First-principles data

Crystal	Case	Functional	Remark	Result
clean (0001) surface of cobalt	reaction Hf(NMe2)4 → Hf(NMe2)3* + NMe2* (Hf(NMe2)4 = tetrakis(dimethylamido)hafnium) at a full inhibitor layer of (dimethylamino)trimethylsilane (bound by SiMe3(NMe2) → SiC5H14N* + ½ H2; 2.0 per nm²), less one molecule per cell,, 1.47 nm² supercell, gas pressure 10 Pa	transition-state theory on r²SCAN+rVV10	not checked against measurements; an unconfirmed saddle; the inhibitors move aside, over an unknown barrier; the product can fall back, so it assumes a further step that takes 1 s; with estimated vibrations	log10 of the net rate per site in s⁻¹, ignoring competing reactions (150 °C) 3.2; log10 of the net rate per site in s⁻¹, ignoring competing reactions (250 °C) -0.9; log10 of the net rate per site in s⁻¹, ignoring competing reactions (350 °C) -3.7
amorphous Al2O3 with 7.2 OH per 100 Å² of surface	reaction O-H* + AlMe2(OiPr) → O-AlMe(OiPr)* + CH4 (AlMe2(OiPr) = isopropoxodimethylaluminium) at a full inhibitor layer of acetylacetone (enol) (bound by Hacac + OH* → C5H7O2* + H2O; 3.6 per nm²), less one molecule per cell,, 1.11 nm² supercell, gas pressure 10 Pa	transition-state theory on HSE06-D3(BJ)//r²SCAN+rVV10	not checked against measurements; one patch of a glass that a learned potential made; the slab has a lower form; with estimated vibrations	log10 of the net rate per site in s⁻¹, ignoring competing reactions (150 °C) 0.2; log10 of the net rate per site in s⁻¹, ignoring competing reactions (250 °C) -0.3; log10 of the net rate per site in s⁻¹, ignoring competing reactions (350 °C) -0.7
clean (111) surface of copper	reaction HfI4 → HfI3* + I* at a full inhibitor layer of ethanol (bound by EtOH → C2H5O* + ½ H2; 4.7 per nm²), 1.48 nm² supercell, gas pressure 10 Pa	transition-state theory on r²SCAN+rVV10	not checked against measurements; a product has no bond to the surface, and might desorb; from a constrained structure, not a true saddle; includes a rearrangement of the surface; the inhibitors move aside, over an unknown barrier; with estimated vibrations	log10 of the net rate per site in s⁻¹, ignoring competing reactions (150 °C) 4.0; log10 of the net rate per site in s⁻¹, ignoring competing reactions (250 °C) 3.9; log10 of the net rate per site in s⁻¹, ignoring competing reactions (350 °C) 3.9
amorphous TiO2 with 4.1 OH per 100 Å² of surface	reaction Ru(tmm)(CO)3 → Ru(tmm)(CO)2* + CO (Ru(tmm)(CO)3 = tricarbonyl(trimethylenemethane)ruthenium) at a full inhibitor layer of 3-hexyne (bound by hexyne + H* → C6H11*; 2.7 per nm²), 1.46 nm² supercell, gas pressure 10 Pa	transition-state theory on rev-vdW-DF2//r²SCAN+rVV10	not checked against measurements; no saddle was found; one patch of a glass that a learned potential made; the products lie above the transition state; with estimated vibrations	log10 of the net rate per site in s⁻¹, ignoring competing reactions (150 °C) -25.3; log10 of the net rate per site in s⁻¹, ignoring competing reactions (250 °C) -20.5; log10 of the net rate per site in s⁻¹, ignoring competing reactions (350 °C) -17.2
amorphous HfO2 with 6.7 OH per 100 Å² of surface	reaction [C2H5O]* + Ru(EtCp)2 → EtCp* + [C2H5O]Ru(EtCp) (Ru(EtCp)2 = bis(ethylcyclopentadienyl)ruthenium) at a full inhibitor layer of ethanol (bound by EtOH + OH* → C2H5O* + H2O; 5.9 per nm²), less one molecule per cell,, 1.19 nm² supercell, gas pressure 10 Pa	transition-state theory on r²SCAN+rVV10	not checked against measurements; from a constrained structure, not a true saddle; one patch of a glass that a learned potential made; the final products' energy is unknown; with estimated vibrations	log10 of the net rate per site in s⁻¹, ignoring competing reactions (150 °C) -56.8; log10 of the net rate per site in s⁻¹, ignoring competing reactions (250 °C) -46.3; log10 of the net rate per site in s⁻¹, ignoring competing reactions (350 °C) -39.2
bare W(110)	reaction Ru(dmpd)2 → C14H21Ru* + H* (by C-H scission; Ru(dmpd)2 = bis(2,4-dimethylpentadienyl)ruthenium), 1.13 nm² cell, gas at 10 Pa	transition-state theory on rev-vdW-DF2//r²SCAN+rVV10	this method missed its lab check on sticking probabilities; crowded by its periodic images; the adsorbed molecule has a nearly broken bond	log10 of the net rate per site in s⁻¹, ignoring competing reactions (150 °C) 4.2; log10 of the net rate per site in s⁻¹, ignoring competing reactions (250 °C) 4.1; log10 of the net rate per site in s⁻¹, ignoring competing reactions (350 °C) 4.1; log10 of the net rate per site in s⁻¹, ignoring competing reactions (450 °C) 4.1
hydrogen-terminated silicon (110) surface with one H atom on each topmost Si	reaction Si-H* + BuSH → Si-SBu* + H2 (BuSH = butanethiol), 1.25 nm² supercell, gas pressure 10 Pa	transition-state theory on ωB97M-V//r²SCAN+rVV10	r2SCAN+rVV10 missed its lab check on sticking probabilities; with estimated vibrations	log10 of the net rate per site in s⁻¹, ignoring competing reactions (150 °C) -20.4; log10 of the net rate per site in s⁻¹, ignoring competing reactions (250 °C) -16.6; log10 of the net rate per site in s⁻¹, ignoring competing reactions (350 °C) -14.0; log10 of the net rate per site in s⁻¹, ignoring competing reactions (450 °C) -12.1
bare Mo(110)	reaction MoO2Cl2 → MoO2Cl* + Cl* at a full inhibitor layer of 2,2,6,6-tetramethyl-3,5-heptanedione (enol) (bound by Hthd → C11H19O2* + ½ H2; 1.3 per nm²), less one molecule per cell,, 1.54 nm² cell, gas at 10 Pa	transition-state theory on r²SCAN+rVV10	not checked against measurements; an upper limit; with estimated vibrations	log10 of the net rate per site in s⁻¹, ignoring competing reactions (250 °C) 4.2; log10 of the net rate per site in s⁻¹, ignoring competing reactions (400 °C) 4.2; log10 of the net rate per site in s⁻¹, ignoring competing reactions (550 °C) 4.1
amorphous Si3N4 with surface densities of 4.3 NH2 and 4.3 NH per nm²	reaction [C2H3O2]* + Hf(MeCp)2Me2 → Me* + [C2H3O2]Hf(MeCp)2Me (Hf(MeCp)2Me2 = dimethylbis(methylcyclopentadienyl)hafnium) at a full inhibitor layer of acetic acid (bound by AcOH + NH2* → C2H3O2* + NH3; 4.3 per nm²), 1.16 nm² supercell, gas pressure 10 Pa	transition-state theory on rev-vdW-DF2//r²SCAN+rVV10	not checked against measurements; an unconfirmed saddle; its edge-sharing tetrahedra may be unusually reactive; one patch of a glass that a learned potential made; the slab has a lower form; with estimated vibrations	log10 of the net rate per site in s⁻¹, ignoring competing reactions (150 °C) -23.8; log10 of the net rate per site in s⁻¹, ignoring competing reactions (250 °C) -19.9; log10 of the net rate per site in s⁻¹, ignoring competing reactions (350 °C) -17.2
clean (0001) surface of ruthenium	reaction [C5H14NSi]* + HfCp(NMe2)3 → NMe2* + [C5H14NSi]Hf(C5H5)(NMe2)2* (HfCp(NMe2)3 = (cyclopentadienyl)tris(dimethylamido)hafnium) at a full inhibitor layer of (dimethylamino)trimethylsilane (bound by SiMe3(NMe2) → SiC5H14N* + ½ H2; 1.9 per nm²), 1.57 nm² supercell, gas pressure 10 Pa	transition-state theory on rev-vdW-DF2//r²SCAN+rVV10	not checked against measurements; from a constrained structure, not a true saddle; the final products' energy is unknown; with estimated vibrations	log10 of the net rate per site in s⁻¹, ignoring competing reactions (150 °C) -38.0; log10 of the net rate per site in s⁻¹, ignoring competing reactions (250 °C) -32.0; log10 of the net rate per site in s⁻¹, ignoring competing reactions (350 °C) -28.0
bare TiN(100) surface	reaction MoCl5 → MoCl4* + Cl* at a full inhibitor layer of benzotriazole (bound by benzotriazole → C6H4N3* + ½ H2; 5.0 per nm²), less one molecule per cell,, 1.78 nm² supercell, gas pressure 10 Pa	transition-state theory on optB88-vdW//r²SCAN+rVV10	not checked against measurements; from a constrained structure, not a true saddle; its electronic state is in doubt; the adsorbed precursor is ionized, so this holds only at about one per cell; the product can fall back, so it assumes a further step that takes 1 s; the rate leaves out the wait in a deeper state, so may be far too fast; the top may be a constrained point on the way into the layer; with estimated vibrations	log10 of the net rate per site in s⁻¹, ignoring competing reactions (250 °C) -6.1; log10 of the net rate per site in s⁻¹, ignoring competing reactions (400 °C) -7.2; log10 of the net rate per site in s⁻¹, ignoring competing reactions (550 °C) -8.6
amorphous SiO2 with 4.1 OH per 100 Å² of surface	reaction [C2H3O2]* + Hf(OtBu)4 → OtBu* + [C2H3O2]Hf(OtBu)3 (Hf(OtBu)4 = tetrakis(tert-butoxo)hafnium) at a full inhibitor layer of acetic acid (bound by AcOH + OH* → C2H3O2* + H2O; 3.4 per nm²), less one molecule per cell,, 1.45 nm² supercell, gas pressure 10 Pa	transition-state theory on ωB97M-V//r²SCAN+rVV10	not checked against measurements; one patch of a glass that a learned potential made; the slab has a lower form; with estimated vibrations	log10 of the net rate per site in s⁻¹, ignoring competing reactions (150 °C) -0.8; log10 of the net rate per site in s⁻¹, ignoring competing reactions (250 °C) -1.8; log10 of the net rate per site in s⁻¹, ignoring competing reactions (350 °C) -2.5
Cu2O(100) with 5.6 bridging OH/nm² (model of native copper oxide)	reaction Mo(cht)(CO)3 → C10H7MoO3* + H* (by C-H scission; Mo(cht)(CO)3 = tricarbonyl(cycloheptatriene)molybdenum), 1.43 nm² supercell, gas pressure 10 Pa	transition-state theory on optB88-vdW//r²SCAN+rVV10	r2SCAN+rVV10 missed its lab check on sticking probabilities; a by-product's leaving isn't counted; the product can fall back, so it assumes a further step that takes 1 s; with estimated vibrations	log10 of the net rate per site in s⁻¹, ignoring competing reactions (150 °C) -19.1; log10 of the net rate per site in s⁻¹, ignoring competing reactions (250 °C) -18.4; log10 of the net rate per site in s⁻¹, ignoring competing reactions (350 °C) -17.9; log10 of the net rate per site in s⁻¹, ignoring competing reactions (450 °C) -17.5
amorphous Ta2O5 with 4.7 OH per 100 Å² of surface	reaction BuSH → SBu* + H* (by S-H scission; BuSH = butanethiol), 1.27 nm² supercell, gas pressure 10 Pa	transition-state theory on rev-vdW-DF2//r²SCAN+rVV10	this method missed its lab check on sticking probabilities; one patch of a glass that a learned potential made; the product can fall back, so it assumes a further step that takes 1 s; the slab has a lower form; with estimated vibrations	log10 of the net rate per site in s⁻¹, ignoring competing reactions (150 °C) -8.3; log10 of the net rate per site in s⁻¹, ignoring competing reactions (250 °C) -9.6; log10 of the net rate per site in s⁻¹, ignoring competing reactions (350 °C) -10.4; log10 of the net rate per site in s⁻¹, ignoring competing reactions (450 °C) -11.0
AlN(0001), with NH2 on three in four of the top Al atoms and NH3 on the rest	reaction N-H* + Mo(C6H6)2 → N-Mo(C6H6)(C6H6·H)*, 1.00 nm² cell, gas at 10 Pa	transition-state theory on rev-vdW-DF2//r²SCAN+rVV10	this method missed its lab check on sticking probabilities; a lower path may exist; a structure isn't fully relaxed; an upper limit; other bonds change too; the polar slab has an unscreened field; the product can fall back, so it assumes a further step that takes 1 s; with estimated vibrations	log10 of the net rate per site in s⁻¹, ignoring competing reactions (150 °C) -35.6; log10 of the net rate per site in s⁻¹, ignoring competing reactions (250 °C) -29.8; log10 of the net rate per site in s⁻¹, ignoring competing reactions (350 °C) -27.1; log10 of the net rate per site in s⁻¹, ignoring competing reactions (450 °C) -25.1
a-WO3 with 4.1 OH/nm² (W native oxide model)	reaction Hf(NMe2)4 → Hf(NMe2)3* + NMe2* (Hf(NMe2)4 = tetrakis(dimethylamido)hafnium), 1.46 nm² supercell, gas pressure 10 Pa	transition-state theory on rev-vdW-DF2//r²SCAN+rVV10	this method missed its lab check on sticking probabilities; a lower path may exist; one patch of a glass that a learned potential made; the product can fall back, so it assumes a further step that takes 1 s; with estimated vibrations	log10 of the net rate per site in s⁻¹, ignoring competing reactions (150 °C) -0.6; log10 of the net rate per site in s⁻¹, ignoring competing reactions (250 °C) -3.8; log10 of the net rate per site in s⁻¹, ignoring competing reactions (350 °C) -6.2; log10 of the net rate per site in s⁻¹, ignoring competing reactions (450 °C) -7.9
hydroxylated monoclinic ZrO2(-111) with 4.5 bridging OH nm⁻²	reaction O-H* + Ru(tmm)(CO)3 → O-Ru(CO)3(tmm·H)* (Ru(tmm)(CO)3 = tricarbonyl(trimethylenemethane)ruthenium) at a full inhibitor layer of butylphosphonic acid (bound by BuPO3H2 + OH* → PC4H10O3* + H2O; 4.5 per nm²), less one molecule per cell,, 1.33 nm² supercell, gas pressure 10 Pa	transition-state theory on HSE06-D3(BJ)//r²SCAN+rVV10	not checked against measurements; a higher saddle may lie on the way; from a constrained structure, not a true saddle; the product can fall back, so it assumes a further step that takes 1 s; the reference layer relaxed to a lower form; the true top may be higher; with estimated vibrations	log10 of the net rate per site in s⁻¹, ignoring competing reactions (150 °C) -37.0; log10 of the net rate per site in s⁻¹, ignoring competing reactions (250 °C) -32.5; log10 of the net rate per site in s⁻¹, ignoring competing reactions (350 °C) -29.5
bare C54-TiSi2(001) slab	reaction butanal → C4H7O* + H* (by C-H scission), 1.57 nm² supercell, gas pressure 10 Pa	transition-state theory on rev-vdW-DF2//r²SCAN+rVV10	this method missed its lab check on sticking probabilities; assumes that the H is carried off; other bonds change too; the adsorbed molecule has a nearly broken bond; the slab has a lower form	log10 of the net rate per site in s⁻¹, ignoring competing reactions (150 °C) 4.4; log10 of the net rate per site in s⁻¹, ignoring competing reactions (250 °C) 4.4; log10 of the net rate per site in s⁻¹, ignoring competing reactions (350 °C) 4.4; log10 of the net rate per site in s⁻¹, ignoring competing reactions (450 °C) 4.4
bare Si0.5Ge0.5(100), with buckled dimers (p(2×2))	reaction SiH3Me → SiH2Me* + H* (SiH3Me = methylsilane), 1.22 nm² cell, gas at 10 Pa	transition-state theory on optB88-vdW//r²SCAN+rVV10	r2SCAN+rVV10 missed its lab check on sticking probabilities; a lower path may exist; one random arrangement of the alloy; the product can fall back, so it assumes a further step that takes 1 s	log10 of the net rate per site in s⁻¹, ignoring competing reactions (150 °C) 1.5; log10 of the net rate per site in s⁻¹, ignoring competing reactions (250 °C) 1.5; log10 of the net rate per site in s⁻¹, ignoring competing reactions (350 °C) 1.2; log10 of the net rate per site in s⁻¹, ignoring competing reactions (450 °C) -0.3